{"compound": "Mo2SeTe3", "space_group": "P3m1, #156", "system": "Vac(Mo)^0 (next to 3 Se and 3 Te), supercell size: 24 atoms, reference: pure elements", "method": "SevenNet-0 (machine-learned potential)", "remark": "doubtful: it includes the strain energy of another functional's geometry", "formation energy [eV]": 2.3}
{"compound": "MoTaSe3Te", "space_group": "P3m1, #156", "system": "Mo(i)^0, supercell size: 24 atoms, reference: pure elements", "method": "r2SCAN+rVV10", "remark": "doubtful: it includes the strain energy of another functional's geometry", "formation energy [eV]": 1.3}
{"compound": "BN", "space_group": "P-6m2", "system": "neutral N vacancy (site 2 of 2), 48-atom cell, B-rich", "method": "LDA", "remark": "doubtful: it includes the strain energy of another functional's geometry", "formation energy [eV]": 5.5}
{"compound": "Pt3CoGe2Si2", "space_group": "Pm, #6", "system": "Co(Si)^0 (6-fold site), supercell size: 32 atoms, reference: pure elements", "method": "r2SCAN", "remark": "doubtful: it includes the strain energy of another functional's geometry", "formation energy [eV]": 1.9}
{"compound": "monoclinic YLiO2", "space_group": "P21/c, #14", "system": "Li(Y)^0, supercell size: 32 atoms, reference: pure elements", "method": "LDA", "remark": "doubtful: it includes the strain energy of another functional's geometry", "formation energy [eV]": 9.3}
{"compound": "Zr3Ge3N8", "space_group": "C2, #5", "system": "Vac(Ge)^0 (site 2 of 2), supercell size: 28 atoms, reference: pure elements", "method": "PBE", "formation energy [eV]": 4.4}
{"compound": "MgPbSeTe", "space_group": "R3m", "system": "neutral Te vacancy, 28-atom cell, from the pure elements", "method": "LDA", "remark": "doubtful: it includes the strain energy of another functional's geometry", "formation energy [eV]": 1.9}
{"compound": "GaAl4P5", "space_group": "I-4", "system": "neutral Al vacancy, 30-atom cell, from the pure elements", "method": "MS2", "remark": "doubtful: it includes the strain energy of another functional's geometry", "formation energy [eV]": 5.5}
{"compound": "MgZnO2", "space_group": "P3m1", "system": "neutral O vacancy (next to 1 Mg and 3 Zn), under +1.5% of biaxial strain in the (0001) plane, 36-atom cell, from the pure elements", "method": "PBEsol", "remark": "doubtful: it includes the strain energy of another functional's geometry", "formation energy [eV]": 4.4}
{"compound": "NbTaO5", "space_group": "P21/m, #11", "system": "Vac(Ta)^0, supercell size: 28 atoms, reference: pure elements", "method": "r2SCAN", "remark": "doubtful: it includes the strain energy of another functional's geometry", "formation energy [eV]": 14.6}
{"compound": "α-silicon nitride", "system": "Vac(N)^0 (site 2 of 4), 28-atom simulation cell, Si-rich chemical potentials", "method": "r2SCAN", "remark": "doubtful: it includes the strain energy of another functional's geometry", "formation energy [eV]": 4.0}
{"compound": "Al3PAsSb", "space_group": "Cm", "system": "neutral P-on-Sb antisite, 36-atom cell, from the pure elements", "method": "PBE", "remark": "doubtful: it includes the strain energy of another functional's geometry", "formation energy [eV]": -1.1}